Computed values

Measurements on BaTiO3 (P4mm) find a formation enthalpy of -1647 kJ/mol (298 K). According to PBEsol, tetragonal barium metatitanate in No. 99 has a heat of formation of -3.19 eV atom⁻¹.
According to PBEsol, Zr3Ti3In2C2 in Pmmm (remark: doubtful: it includes the strain energy of another functional's geometry) has a heat of formation of -0.60 eV atom⁻¹.
According to optB88-vdW, a free-standing 2D crystal of GeSSe has a heat of formation of -0.14 eV atom⁻¹.
At the PBE level, VScLa2O6 in No. 123 (remark: doubtful: it includes the strain energy of another functional's geometry) shows a heat of formation of -3.06 eV atom⁻¹.
At the PBEsol level, AlGa2SbAs2 in No. 156 shows a heat of formation of -0.22 eV atom⁻¹.
At the PBEsol level, Zn4P2S in No. 123 (remark: doubtful: it includes the strain energy of another functional's geometry) shows a heat of formation of 0.00 eV atom⁻¹.
According to TPSS, WSe3 in P4/ncc (remark: doubtful: it includes the strain energy of another functional's geometry) has a heat of formation of -0.04 eV atom⁻¹.
At the PBE level, PdCoGeSi in No. 6 shows a heat of formation of -0.37 eV atom⁻¹.
At the PET-OMat-S (machine-learned potential) level, GaSc3YN5 in No. 8 shows a heat of formation of -1.48 eV atom⁻¹.
At the PET-MAD-S 1.6 (machine-learned potential) level, ordered Ga0.25In0.75P0.25As0.75 in No. 38 shows a heat of formation of -0.39 eV atom⁻¹.
According to WC, MoTaN2 in No. 156 (remark: doubtful: it includes the strain energy of another functional's geometry) has a heat of formation of -1.09 eV atom⁻¹.
According to PET-OMAD-S (machine-learned potential), ordered Hf0.5Zr0.25Ti0.25N in No. 65 has a heat of formation of -1.94 eV atom⁻¹.
According to PBE, InSc3YN5 in No. 8 (remark: doubtful: it includes the strain energy of another functional's geometry) has a heat of formation of -1.60 eV atom⁻¹.
According to PBEsol, CuGaW2O8 in P2 has a heat of formation of -1.88 eV atom⁻¹.
According to PET-OMat-S+D3(BJ) (machine-learned potential), Zn2Ga2S5 in P-3m1 has a heat of formation of -0.64 eV atom⁻¹.
At the vdW-DF level, ordered PbHf0.5Ti0.5O3 in No. 25 shows a heat of formation of -2.66 eV atom⁻¹.
According to MACE-MPA-0 (machine-learned potential), Ni2Co3 in No. 12 has a heat of formation of 0.00 eV atom⁻¹.
At the PBE level, TiSnPb2O6 in No. 44 shows a heat of formation of -1.82 eV atom⁻¹.
According to PET-OMat-S (machine-learned potential), ordered InAs0.5Sb0.5 in No. 21 has a heat of formation of 0.02 eV atom⁻¹.
According to PBE, Ag4Li2O3 in No. 164 (remark: doubtful: it includes the strain energy of another functional's geometry) has a heat of formation of -0.42 eV atom⁻¹.
According to r2SCAN, Sn2HfGeAs4 in Cm has a heat of formation of -0.06 eV atom⁻¹.
At the r2SCAN level, HfZrMo2O8 in C222 (remark: doubtful: it includes the strain energy of another functional's geometry) shows a heat of formation of -2.84 eV atom⁻¹.
According to PET-OMAD-S (machine-learned potential), Ga3P2N in No. 36 has a heat of formation of -0.38 eV atom⁻¹.
At the revPBE level, BaSrRu2O6 in Amm2 shows a heat of formation of -1.54 eV atom⁻¹.